SrCa2NAs (space group P4/mmm) / PBEsol / bulk modulus K 60 GPa
Ca3GeF2 (space group Cmcm, no. 63) / PBE0 (remark: without LO-TO splitting) / highest optical phonon frequency at Γ 442 1/cm
SrAl2S4 (space group I422, no. 97), biaxial ε∥ = -0.8%, (110) plane / DSH / calculated direct gap Eg,dir 5.878 eV
Be3CdS3Se (space group R3m, no. 160), fixed Be3ZnS3Se cell / PBEsol / calculated direct gap Eg,dir 1.413 eV
cubic BAs (space group F-43m) / r²SCAN / average κL at 300 K 1432 W/m·K / lattice thermal conductivity (κxx + κyy + κzz)/3 at 300 K with one isotope per element 1688 W/m·K; vs experiment: thermal conductivity = 11.4 W/(cm K) (zincblende)
SrNaN (space group I4mm) / LDA / calculated direct gap Eg,dir 0.747 eV
Mg3CdO4 (space group C2/m, no. 12), fixed Mg3ZnO4 cell / r²SCAN / calculated band gap 3.7 eV
ZrTiSnS6 (space group P3m1, no. 156) / r²SCAN+D3(BJ) / average volume per atom 22 Å3/atom
TiAuZn (space group P-3m1, no. 164), fixed TiRhZn cell / WC / mean density of states in a window of roughly ±0.2 eV centred on EF 0.530 states/eV per atom
MoCrN (space group P4/nmm, no. 129) / HSE06 (remark: without LO-TO splitting) / highest optical phonon frequency at Γ 581 1/cm
TaMn4Pt (space group F-43m, no. 216) / PBEsol / longitudinal sound velocity vl (polycrystalline) 5.734 km s⁻¹ / speed of sound (shear waves, polycrystal) 2.917 km s⁻¹ / Debye temperature from elastic wave velocities 422.5 K
InScO3 (space group R3c, no. 161) / LDA / calculated direct gap Eg,dir 2.829 eV
LiNaAlGaS4 (space group I-4, no. 82) / PBEsol / mh* (harmonic average over directions) 0.696 mₑ / GH 15.02 GPa / E_VRH 40.20 GPa / C11 71.91 GPa / C12 29.41 GPa / C13 37.21 GPa
SrSnTe2 (space group R-3m, no. 166) / r²SCAN / heat of formation -1.1 eV/atom
Ca2Ga3 (space group Immm, no. 71) / MACE-MPA-0 (machine-learned potential) / softest optical mode frequency at q = 0 (negative if unstable) 48.16 1/cm
GaAl2PSb2 (space group P3m1), +1.2% biaxial strain in the (0001) plane / PBEsol / calculated band gap 0.0 eV
InN / PBEsol / bulk modulus K 135 GPa; vs experiment: bulk modulus = 126 GPa (wurtzite)
ilmenite CdSnO3 / evGW0@r²SCAN / calculated band gap 2.7 eV; vs experiment: band gap = 3.07 eV (ilmenite)
In6Sb3Te2Se (space group C2/m, no. 12) / r²SCAN / average volume per atom 28 Å3/atom
Zn5SSe4 (space group I-4m2) / PET-MAD-S 1.6 (machine-learned potential) (remark: without LO-TO splitting) / highest optical phonon frequency at Γ 296 1/cm
InGa3AsBi3 (space group Amm2, no. 38) / PBEsol (remark: without LO-TO splitting) / highest optical phonon frequency at Γ 213 1/cm
Ga3Al2P2Sb3 (space group R3m, no. 160), biaxial ε∥ = +0.5%, (0001) plane / HSE06 / calculated band gap 0.9 eV
V3Zn6Al2Ga (space group C2/m, no. 12) / r²SCAN+D3(BJ) / mean density of states in a window of roughly ±0.4 eV centred on EF 0.324 states/eV per atom
RhCuAl3 (space group I4mm, no. 107) / PBEsol / average volume per atom 14 Å3/atom
Ti2FeIr2PtAl2 (space group P-4m2, no. 115) / PBEsol / softest optical mode frequency at q = 0 (negative if unstable) 90.28 1/cm
BaZnOSe (space group P63mc) / SCAN+rVV10 / average volume per atom 23 Å3/atom
InBP2 (space group Pmc21, no. 26) / PBEsol (remark: without LO-TO splitting) / highest optical phonon frequency at Γ 695 1/cm
NaSr2AcTeSe3 (space group Pm, no. 6) / r²SCAN / CBM effective mass 0.46 mₑ
As2S2Se (space group R-3m) / PET-OMat-S+D3(BJ) (machine-learned potential) / C44 16.16 GPa / ν_VRH 0.266
ScInN2 (space group P-4m2, no. 115) / rSCAN / mh* (harmonic average over directions) 1.120 mₑ
K2AgNbO4 (space group I-4, no. 82) / PBEsol / low-frequency dielectric constant 7
FrScO2 (space group I-42d) / HSE06 (remark: without LO-TO splitting) / highest optical phonon frequency at Γ 771 1/cm